{"compound": "magnesium and tantalum co-doped tetragonal-phase HfO₂ (P42/nmc), at 3.12% and 6.25% of cation sites, respectively", "system": "unstressed, disorder represented by a single Hf₂₉Ta₂MgO₆₄ quasirandom cell", "method": "r²SCAN+rVV10", "remark": "the tetragonal cell is distorted, and is tetragonal only on average; the cell is held, and may deform if free", "mean Born effective charge on Ta atoms [e]": 6.16, "mean Born effective charge on Hf atoms [e]": 5.26, "mean Born effective charge on Mg atoms [e]": 2.29, "mean Born effective charge on O atoms [e]": -2.61}